Computed values

| crystal | symmetry | case | method | remark | result |
|---|---|---|---|---|---|
| TiIrCoGe (100) surface | I-4m2, tetragonal | 3.8 Å film | HISS | - | electron work function 3.46 eV |
| MgMn$_2$Cl$_6$ | C2/m, monoclinic | - | rVV10 | not the ground state | softest optical mode frequency at q = 0 (negative if unstable) 57.78 cm^-1 |
| Ba2Mg6Ga3 | P31m | Pb substituting for Ga, 1 in 9 | DFT (PBEsol) | - | density of states N(E) averaged over approximately E$_F$ ± 0.4 eV 0.656 states/eV per atom |
| MgCuIn$_4$ | I4/mcm, tetragonal | V$_\text{In}^{0}$, 24-atom cell, from the pure elements | DFT (r2SCAN) | - | formation energy 0.61 eV |
| Ca$_2$VIr$_3$ | P6$_3$/mmc, hexagonal | - | DFT (PBEsol) | - | density of states N(E) averaged over approximately E$_F$ ± 0.4 eV 0.725 states/eV per atom |
| Ag$_4$Al$_5$ (010) surface | P-1, triclinic | 8.5 Å film | DFT (PBEsol) | - | electron work function 4.22 eV |
| TaCoAl$_5$ | P4/mmm, tetragonal | V$_\text{Ta}^{0}$, 28-atom cell, from the pure elements | hybrid DFT (HSE06) | doubtful: it includes the strain energy of another functional's geometry | formation energy -0.01 eV |
| In5As3Sb2 | C2/m | (100) surface, 9.3 Å film | DFT (PBEsol) | - | surface formation energy 0.54 J m-2 |
| RhPd4Cu5 | P4/mmm | neutral Cu-on-Pd antisite (site 1 of 2), 40-atom cell, from the pure elements | DFT (PBEsol) | - | formation energy 0.06 eV |
| ordered Zr$_{0.5}$Ti$_{2.5}$Sn | Pmm2, orthorhombic | - | DFT (PBEsol) | - | atomic volume 18.2 Å^3/atom |
| HfSnS$_4$ | P2$_1$/m, monoclinic | - | DFT (PBEsol) | - | average electron effective mass 0.79 m_0 |
| sylvanite (AuAgTe$_4$) | - | V$_\text{Ag}^{0}$, 24-atom cell | optB88-vdW | - | theoretical gap between the highest occupied and lowest unoccupied levels 0.000 eV |
| ordered Cd$_{0.5}$Zn$_{0.5}$S | - | thin (110)-oriented layer, about 10 Å thick ({21-30} on the underlying hexagonal axes) | DFT (r2SCAN) | - | theoretical minimum vertical band gap 2.067 eV |
| La$_4$As$_3$Se | P2/c, monoclinic | V$_\text{As}^{0}$ (site 2 of 3), 32-atom cell, from the pure elements | DFT (PBEsol) | - | formation energy 3.79 eV |
| TiMn$_2$O$_6$ | P-31m, trigonal | - | PBEsol+SOC | not the ground state | theoretical band gap 0.83 eV |
| silicon carbide | - | P$_\text{Si}$ in a sheet, 6.25% P | SCAN | - | net spin magnetisation per cell 1 μ_B; maximum atom-resolved spin moment 0.252 μ_B |
| M-type GdTaO4 | C2/c | Au substituting for Ta, 1 in 4 | DFT (PBEsol) | - | substitution energy E$_{sub}$ 11.87 eV |
| ordered SnS$_{1.5}$Te$_{0.5}$ | - | V$_\text{Sn}^{0}$ (next to 5 S and 1 Te) in a sheet, 36-atom cell | hybrid DFT (HSE06) | - | theoretical gap between the highest occupied and lowest unoccupied levels 0.872 eV |
| Sc$_3$RhGa$_2$ | P4/mmm, tetragonal | - | hybrid DFT (HSE06) | - | density of states N(E) averaged over approximately E$_F$ ± 0.4 eV 0.349 states/eV per atom |
| TaNb2ReS8 | Imm2 | neutral Re-on-S antisite (site 2 of 4), 24-atom cell | rev-vdW-DF2 | - | density of states N(E) averaged over approximately E$_F$ ± 0.4 eV 0.350 states/eV per atom |
| NaLiPb$_2$S$_3$ | Cm, monoclinic | - | hybrid DFT (HSE06) | - | polycrystalline shear modulus in the Voigt-Reuss-Hill approximation 15.40 GPa; polycrystalline Young's modulus (Hill) 37.84 GPa; Poisson's ratio from the Hill-averaged bulk and shear moduli 0.229; longitudinal sound velocity v$_l$ (polycrystalline) 2.998 km s⁻¹; polycrystalline transverse sound velocity 1.778 km s⁻¹; Θ$_D$ (elastic) 197.1 K |
| Mn$_2$SnS$_6$ | C2/m, monoclinic | nanosheet, 1 layer | hybrid DFT (HSE06) | - | ionization energy 6.51 eV |
| LiZnCl$_3$ | Cmc2$_1$, orthorhombic | - | vdW-DF3-opt2 | - | theoretical band gap 4.18 eV |
| Hf2IrCo2 | - | (100) film, about 10 Å thick (on the ordered crystal's own axes), with Ni for the outermost Co | HSEsol | - | density of states N(E) averaged over approximately E$_F$ ± 0.2 eV 0.450 states/eV per atom |